DFT (PBE) run on Zn4S3Se in P3m1, under biaxial strain of +1% in the (0001) plane finished: hole mass (harmonic mean over directions) = 0.392 m_e, energy relative to the unstrained cell = 1.538 meV/atom, mean in-plane stress, positive in tension = 1.331 GPa